DFT results

Crystal  Space group  Functional  Remark  Formation energy [eV atom⁻¹]  lab value
trigonal C5 Ge1 Pb6  P3m1  r²SCAN+rVV10  doubtful: it includes the strain energy of another functional's geometry  1.29  -
trigonal As2 Ba1 Sr1 Zn1  P3m1  r²SCAN  doubtful: it includes the strain energy of another functional's geometry  -0.98  -
La2ScFeO6  Pm  WC  doubtful: it includes the strain energy of another functional's geometry  -3.04  -
BaPbTiSnO6  I-4  r²SCAN+rVV10  doubtful: it includes the strain energy of another functional's geometry  -2.61  -
TlGaSSe  P4/mmm  GGA-PBEsol  doubtful: it includes the strain energy of another functional's geometry  -0.27  -
orthorhombic indium oxide  Pnma  RPBE  doubtful: it includes the strain energy of another functional's geometry  -1.14  In2O3 (Ia-3): formation enthalpy -930.9 kJ/mol (298 K)
parascandolaite (potassium magnesium fluoride)  -  PET-MAD-S 1.6 (machine-learned potential)  -  -3.60  -
tetragonal Al2 Mg1 O6 Zr1  P4/mmm  r²SCAN  -  -2.94  -
CaZrCd4Sb4  P2/m  RPBE  -  -0.21  -
half-Heusler VFeSb  -  WC  -  -0.24  -
cubic Re1 Ta1 Y1 Zn1  F-43m  MACE-MPA-0 (machine-learned potential)  -  0.03  -
Ge2SbGaS5  P3m1  LDA  doubtful: it includes the strain energy of another functional's geometry  -0.42  -
trigonal ordered Hf0.5Ti0.5Se2  P-3m1  LDA  doubtful: it includes the strain energy of another functional's geometry  -1.22  -
triclinic Mg4 N8 Si2 Sn1 Zr1  P1  PET-OMat-S (machine-learned potential)  -  -1.02  -
trigonal Re1 S1 Se1  P-3m1  PBE+D3(BJ)  -  -0.27  -
Ag3SbTe4  Pm-3m  revPBE  doubtful: it includes the strain energy of another functional's geometry  0.11  -